DFT results

C13H19AlCl2N2 [C2/c] was studied in r²SCAN+rVV10, where its mh* along c equals 7.9 m₀.

GeOF2 [C2/m] was studied in r²SCAN+rVV10, where its mh* along c equals 5.0 m₀ and its hole eff. mass (b direction) equals 6.0 m₀.